Calculated properties

1. InCu4Ca (space group F-43m): GGA-PBEsol lowest zone-center optical phonon frequency (negative if imaginary) 107.3 1/cm
2. BiSeBr (space group R3m): r2SCAN+D3(BJ) lowest zone-center optical phonon frequency (negative if imaginary) 73.88 1/cm, orientation-averaged phonon thermal conductivity at 300 K 2.577 W/(m·K), κ_L perpendicular to c at 300 K 3.449 W/(m·K), c-axis component of the lattice thermal conductivity tensor at 300 K 0.832 W/(m·K), average κ_L at 300 K (isotopically pure) 2.588 W/(m·K)